First-principles data

Calculations on a surface Hf atom (bonded to 6 O, and to N of the adsorbate; 0.8 Å below the adsorbate-free surface's top heavy atom) beside intact adsorbed SiH3(NiPr2) on bare m-HfO2(-111) surface (at a coverage of 0.76/nm²) with r²SCAN+rVV10 (remark: at best metastable, as a reacted form is lower) yield a shortest Hf–O bond length of 2.03 angstrom, a largest bond length d(Hf–O) of 2.30 angstrom and a distance from surface Hf to the bonded N atom of the adsorbate of 2.49 angstrom.